First-principles data

crystal  space group  case  method  calculated band gap [eV]  experimental value
Cd5STe4(11-20)  R3m, No. 160  6.9 Å thick  SCAN  1.70  -
AgO4I  I-42m  (100) surface, 7.8 Å film  PBE+D3  0.45  bulk AgO4I (I41/a): band gap 1.69 eV (direct)